[DFT-HSE06] alpha-quartz silicon(IV) oxide [#154], P-P pair (PSi–PSi), charge +1, spin 1/2, about C1 symmetry, nucleus: O with 1 P at 1.60 Å and 1 Si at 1.64 Å, 1.6 Å from the atom with the most spin (remark: this charge is never the stable one): ¹⁷O isotropic hyperfine coupling constant = -105 MHz, A_dip(¹⁷O) (A∥ = A_iso + 2A_dip) = -26.2 MHz, ¹⁷O nuclear quadrupole coupling e²Qq/h = -6.38 MHz, EFG asymmetry parameter η = 0.36, Voronoi spin population of the atom = 0.149 electrons, s-orbital spin population in the atom's PAW sphere = 0.012 electrons
[DD-PBE0 on HSE06 geometries] baddeleyite-type hafnium(IV) oxide, Mn substituting for Hf (MnHf), charge +1, spin 2, about C1 symmetry, nucleus: O with 1 Mn at 1.93 Å and 2 Hf at 2.14 to 2.24 Å, 1.93 Å from the atom with the most spin (remark: the ground state is unsure): ¹⁷O isotropic hyperfine coupling constant = -0.81 MHz, A_dip(¹⁷O) (A∥ = A_iso + 2A_dip) = 4.32 MHz, ¹⁷O nuclear quadrupole coupling e²Qq/h = -5.14 MHz, Voronoi spin population of the atom = 0.055 electrons
[PBEsol on HSE06 geometries] α-aluminum(III) oxide, Ge-vacancy pair (GeAl–VAl), charge +1, spin 3/2, about C3 symmetry, nucleus: O with 4 Al at 1.84 to 2.02 Å, 2.74 Å from the atom with the most spin, mean of 3 alike (remark: a state with opposed spins is lower; the ground state is unsure): ¹⁷O isotropic hyperfine coupling constant = -0.50 MHz, A_dip(¹⁷O) (A∥ = A_iso + 2A_dip) = -1.59 MHz, ¹⁷O nuclear quadrupole coupling e²Qq/h = 1.65 MHz, Voronoi spin population of the atom = 0.031 electrons